Simulation summary

LDA run on Cu5PdY6 [Cmmm], substitutional manganese on the copper site (Mn(Cu)) (site 2 of 3), 1 in every 15 substituted finished: DOS within ~0.4 eV of EF = 0.780 states/eV per atom, spin polarization near the Fermi level = -9.97 %, total magnetic moment per cell = 3.316 Bohr magnetons, maximum spin magnetic moment on a single atom = 3.350 Bohr magnetons